Calculations on the surface reaction Cu(CH₃C(CH₂)CH₃)(ads) → Cu(ads) + CH₃C(CH₂)CH₃(ads) on θ-CuAl₂(001), Al-terminated with rev-vdW-DF2 (remark: the saddle has no imaginary mode on a rigid slab; the saddle is mainly another motion than the bond's breaking) yield a Cu–C distance in the transition state, breaking bond of 2.16 Å, a Bader charge on the adsorbate in the transition state (net) of -1.66 e and a ZPVE correction to the forward barrier height of -0.06 eV. With rev-vdW-DF2, we obtain for the reaction Cu(CH3)* → Cu* + CH3* on Cu(111) a Cu–C distance in the transition state, breaking bond of 2.78 Å, a modulus of the imaginary harmonic frequency of the transition structure on a rigid slab of 86 cm-1, a Bader charge on the adsorbate in the transition state (net) of -0.16 e and a ZPVE correction to the forward barrier height of -0.02 eV.